Simulation summary

Ta₂Mn₃Ge (tantalum manganese germanide) [#194] by r²SCAN => volume 13.9 Å³/atom
Nb₂RhB₂ (niobium rhodium boride) [#128], (111)-oriented surface by r²SCAN => surface energy 2.83 J/m2
CaZr₂N₃ (calcium zirconium nitride) [#164], (101̄2)-oriented surface by r²SCAN => surface energy 1.27 J/m2
ordered Hg₀.₂₅Cd₀.₇₅Se [#115], (001)-oriented surface by r²SCAN+rVV10 => surface energy 0.26 J/m2
La₂GeTe₇ [#35] by vdW-DF-cx => density 6.72 g/cm³, energy above competing phases 30 meV/atom, states at Fermi level 0.33 per eV per atom
ScBeSi (scandium beryllium silicide) [#194] by r²SCAN+rVV10 => density 3.03 g/cm³, energy above competing phases -23 meV/atom, cohesive energy 4.95 eV/atom, states at Fermi level 0.43 per eV per atom
TiWRe2 [R-3m], (01-12) surface by GGA-PBEsol => surface energy 3.66 J/m2
Ni₂Cr₂Ge₂O₉ [#165], (0001)-oriented surface by r²SCAN (remark: may be polar) => surface energy 1.38 J/m2
Gd6CoTe2 [P-62m] by r²SCAN => volume 27.5 Å³/atom
AgIn₆Se₇ (silver indium selenide) [#148] by linear response in r²SCAN => electron-phonon coupling λ in r2SCAN 0.79
rhenium triboride [#187] by r²SCAN => formation energy -0.30 eV/atom
niobium digermanide [#70], spin-orbit: if heavy by r²SCAN => logarithmic mean energy of the phonons that couple in r2SCAN, with any correction for spin-orbit coupling 17.2 meV, London penetration depth without defects in r2SCAN, with any correction for spin-orbit coupling 65 nm, coherence length without defects in r2SCAN, with any correction for spin-orbit coupling 451 nm, spread of the superconducting gap over the Fermi surface in r2SCAN, with any correction for spin-orbit coupling 55 %, product of λ and the phonons' mean square energy in r2SCAN, with any correction for spin-orbit coupling 180 meV²
WBO₃ [#182] by r²SCAN+U => volume 10.4 Å³/atom
Ca₄MgS₅ (calcium magnesium sulfide) [#139], (001)-oriented surface by r²SCAN => surface energy 0.48 J/m2
bismuth(III) oxide [#56] by HSE => formation energy -1.11 eV/atom [experiment: Bi2O3 (P21/c): formation enthalpy = -577 kJ/mol, or -1.196 eV/atom (298 K)]
IrGeAs [#31] by r²SCAN+rVV10 => shear modulus 115 GPa, Young's modulus 282 GPa